Computed values

Nd5Fe4Ni15B6 (P6/mmm) by r2SCAN meta-GGA => volume 12.7 Å³/atom